Q: What does r2SCAN+rVV10 give for ordered Cs0.375Rb0.625H (space group R-3m, no. 166)?
A: The VB1–VB2 splitting is 0.09 eV.

Task: estimate the r2SCAN+rVV10 result for YTb3K4S8 (space group R-3m, no. 166).
Answer: VB1–VB2 splitting 0.00 eV

Task: estimate the r2SCAN+rVV10 result for In2Ba3Sb4 (space group C2/c, no. 15).
Answer: VB1–VB2 splitting 0.35 eV

Task: estimate the r2SCAN+rVV10 result for C16H10FNOS (space group P-1, no. 2).
Answer: VB1–VB2 splitting 0.16 eV

Q: What does r2SCAN+rVV10 give for NaK2BAs2 (space group C2/m, no. 12)?
A: The VB1–VB2 splitting is 0.11 eV.

Task: estimate the r2SCAN+rVV10 result for Ba4GeAs4 (space group P-43n, no. 218).
Answer: VB1–VB2 splitting 0.00 eV

Task: estimate the DFT (r2SCAN) result for ZrThGe2O8 (space group I-4m2, no. 119).
Answer: VB1–VB2 splitting 0.00 eV

Task: estimate the DFT (r2SCAN) result for LuSF (space group R-3m, no. 166).
Answer: VB1–VB2 splitting 0.00 eV

Task: estimate the DFT (r2SCAN) result for Zr3Ca5F22 (space group P21212, no. 18).
Answer: VB1–VB2 splitting 0.00 eV

Task: estimate the r2SCAN+rVV10 result for Be2MgCs2Se4 (space group C2/m, no. 12).
Answer: VB1–VB2 splitting 0.03 eV

Task: estimate the DFT (r2SCAN) result for MoCu2O4 (space group Fddd, no. 70).
Answer: VB1–VB2 splitting 0.00 eV

Q: What does DFT (r2SCAN) give for LaLiOS (space group P4/nmm, no. 129)?
A: The VB1–VB2 splitting is 0.00 eV.

Task: estimate the r2SCAN+rVV10 result for ThLi2Rb2Te4 (space group C2/m, no. 12).
Answer: VB1–VB2 splitting 0.01 eV

Q: What does r2SCAN+rVV10 give for C13H13N3O2S (space group P-1, no. 2)?
A: The VB1–VB2 splitting is 0.05 eV.

Task: estimate the r2SCAN+rVV10 result for thallium vanadium sulfide (space group I-43m, no. 217).
Answer: VB1–VB2 splitting 0.04 eV

Task: estimate the DFT (r2SCAN) result for Y2Pb2O7 (space group Fd-3m, no. 227).
Answer: VB1–VB2 splitting 0.00 eV

Task: estimate the DFT (r2SCAN) result for TmAl3C3 (space group P63/mmc).
Answer: VB1–VB2 splitting 0.20 eV

Q: What does r2SCAN+rVV10 give for RbCs2Ge2Br7 (space group C2/m, no. 12)?
A: The VB1–VB2 splitting is 0.38 eV.

Q: What does DFT (r2SCAN) give for Be2AgCsF6 (space group C2/c, no. 15)?
A: The VB1–VB2 splitting is 0.00 eV.

Task: estimate the DFT (r2SCAN) result for colquiriite LiCAF.
Answer: VB1–VB2 splitting 0.00 eV

Q: What does DFT (r2SCAN) give for RaH2F4 (space group Fddd, no. 70)?
A: The VB1–VB2 splitting is 0.00 eV.

Task: estimate the r2SCAN+rVV10 result for SnHgSe (space group R3m, no. 160).
Answer: VB1–VB2 splitting 0.83 eV

Q: What does r2SCAN+rVV10 give for BiSrRaAt (space group R3m, no. 160)?
A: The VB1–VB2 splitting is 0.00 eV.

Task: estimate the DFT (r2SCAN) result for KPrC2O6 (space group C2/c, no. 15).
Answer: VB1–VB2 splitting 0.20 eV